[rVV10] TiSn3Te3S5 (Pm, no. 6) (remark: doubtful: the cell and its end members may not have kept one structure): enthalpy of mixing ΔH_mix from the P2/m end members TiSn3S8 and TiSn3Te8 = 5.534 meV/atom